YNbSe4 (space group P2/m, monoclinic), isolated sheet, 2 layers
functional: PBE+D3(BJ)
avg. NN distance rNN: 2.626 Å
height difference Δz between the highest and lowest atoms: 9.180 Å
average interlayer spacing: 5.940 Å